First-principles data

## ordered In0.75Ga0.25P0.5Sb0.5 (Fmm2)
r²SCAN results
remark: doubtful: it includes the strain energy of another functional's geometry
enthalpy of mixing ΔH_mix from the P-4m2 end members In2PSb and Ga2PSb: 7.896 meV/atom